First-principles data

- [Y(C<sub>2</sub>H<sub>3</sub>O<sub>2</sub>)<sub>2</sub>(H<sub>2</sub>O)<sub>5</sub>]⁺(aq), tricapped trigonal prismatic, singlet, ligand bound by 4 carboxyl O; ligand, in any protonation state: acetate: B3LYP-D4/C-PCM with no outer waters shortest bond length from Y to the ligand's carboxyl O 2.411 Å, longest bond length from Y to the ligand's carboxyl O 2.456 Å, shortest bond length from Y to water 2.431 Å, longest bond length from Y to water 2.469 Å
- aqueous-phase [Y(C<sub>2</sub>O<sub>4</sub>)(OH)(H<sub>2</sub>O)<sub>5</sub>], dodecahedral, singlet, ligand bound by 2 carboxyl O; ligand, in any protonation state: oxalate: B3LYP-D4/C-PCM with no outer waters shortest bond length from Y to the ligand's carboxyl O 2.324 Å, longest bond length from Y to the ligand's carboxyl O 2.348 Å, bond length from Y to hydroxide 2.193 Å, shortest bond length from Y to water 2.448 Å, longest bond length from Y to water 2.499 Å